First-principles data

TASK on r2SCAN geometries run on SiGe (F-43m) with B replacing 3.12% of the Ge atoms (7.3×10²⁰ cm⁻³), ordered alloy, periodic dopants in charge state q = 0, undoped lattice parameters from r2SCAN, w/o SOC (remark: the same calculation in HSE06 missed its lab check) finished: computed change in the band gap (undoped host with as many holes in jellium) = 0.018 eV, optical effective mass (undoped host with as many holes in jellium) = 0.294 m_e, unscreened plasma energy (undoped host with as many holes in jellium) = 1.85 eV
scalar-relativistic r2SCAN run on single gas-phase pair of neutral Tc and Ru atoms, best candidate found for the electronic ground state finished: energy of the next electron configuration found above the lowest (0.35 Å apart) = 0.69 eV, energy of the next electron configuration found above the lowest (0.4 Å apart) = 0.34 eV, energy of the next electron configuration found above the lowest (0.45 Å apart) = 0.26 eV, energy of the next electron configuration found above the lowest (0.5 Å apart) = 0.41 eV, energy of the next electron configuration found above the lowest (0.6 Å apart) = 0.12 eV, energy of the next electron configuration found above the lowest (0.7 Å apart) = 0.10 eV
ωB97M-V//ωB97X-D3(BJ) run on dissociation of an isolated Mo(allyl) molecule into atomic molybdenum and an allyl radical (remark: not checked against measurements) finished: bond dissociation energy at 0 K = 1.77 eV
ωB97M-V without VV10//ωB97X-D3(BJ) run on gaseous In(OiPr), name: isopropoxoindium (remark: not checked against measurements) finished: mean static electronic polarizability = 12.9 Å³
HSE06 on r2SCAN geometries run on non-crystalline Ga-Zn oxide of metal composition Ga:Zn = 5:1, O atom (bonded to 3 Ga and 1 Zn; 3.50 Å from the defect) at interstitial H (charge +1; as a hydroxyl; nearest metals Zn at 2.4 Å, Ga at 2.6 Å, Ga at 2.6 Å, Zn at 2.8 Å and Zn at 2.8 Å) (remark: such values missed their lab check; a learned potential made the glass) finished: quadrupole coupling C_Q of ¹⁷O = 2.48 MHz
B2GP-PLYP-D3(BJ)//ωB97X-D3(BJ) run on dipolar dissociation (DD) of an isolated SiF2(OSiH3) molecule by electron impact to give SiF2⁻ and isomerized SiH3O⁺ (remark: not checked against measurements) finished: thermochemical threshold energy at 0 K = 9.59 eV
harmonic transition-state theory on optB88-vdW//rev-vdW-DF2 run on AlH2(N(CH3)3)(ads) → AlH(N(CH3)3)(ads) + H(ads) on Mo(110) (remark: the same calculation in rev-vdW-DF2 missed its lab check on barriers; no saddle, as the path falls straight to the products; further bonds break past the saddle) finished: log10 of the forward rate constant in s⁻¹ (200 °C) = 12.3, log10 of the forward rate constant in s⁻¹ (300 °C) = 12.4, log10 of the forward rate constant in s⁻¹ (400 °C) = 12.4, log10 of the backward rate constant in s⁻¹ (300 °C, per site at unit coverages) = 11.0
optB88-vdW//rev-vdW-DF2 run on adsorbed COOH on Si-terminated Mo3Si(110) (remark: the same calculation in rev-vdW-DF2 missed its lab check) finished: formation energy (against H2O(g), CH4(g) and H2(g)) = 1.30 eV
PBEsol on r2SCAN geometries run on missing Ti atom in amorphous Ti47N33O20, averaged over the different sites (remark: not checked against measurements; a learned potential made the glass; sites were chosen for an easy hop of the host's atom) finished: formation energy (against bulk Ti) = 2.65 eV
LC-ωPBE-D3(BJ)/SMD//B3LYP-D4 run on aqueous transformation of the reactants HCl and Ga(OH)2(NHGa(OH)2(H2O))(H2O) into the products Ga(OH)2(NH2)(H2O) and GaCl(OH)2(H2O), solutes in molecular (undissociated) form, 1 M in pure water, implicit solvation only (remark: checked against only a few measurements) finished: Gibbs energy of reaction at 25 °C = -73.8 kJ/mol
optB88-vdW//rev-vdW-DF2 run on MoF6* → MoF5* + F* on the Mo/N-terminated β-Mo2N(001) surface (remark: the same calculation in rev-vdW-DF2 missed its lab check; the barrier may be too low, as DFT didn't follow the whole path) finished: activation barrier from the adsorbed reactant = 0.18 eV, energy of the transition state relative to the gas-phase reactant = -3.87 eV
transition-state theory on ωB97M-V//r2SCAN+rVV10 run on amorphous SiO2 with a methylated surface, used as a model of SiOCH, having 2.8 Si-CH3 and 1.4 OH per square nanometer, reaction [C4H12NSi]* + Ru(cymene)(chd) → [C4H12NSi]Ru(cymene)* + chd (Ru(cymene)(chd) = (1,3-cyclohexadiene)(p-cymene)ruthenium) at a full inhibitor layer of bis(dimethylamino)dimethylsilane (bound by SiMe2(NMe2)2 + H* → SiC4H12N* + C2H7N; 0.7 per nm²), 1.45 nm² surface unit cell, gas-phase pressure of 10 Pa (remark: not checked against measurements; from a constrained structure, not a true saddle; one patch of a glass that a learned potential made; the products lie above the transition state; the slab may have a lower form; the top may be a constrained point on the way into the layer; with estimated vibrations) finished: log10 of the rate constant of the reaction from the adsorbed state in s⁻¹ (250 °C) = -11.7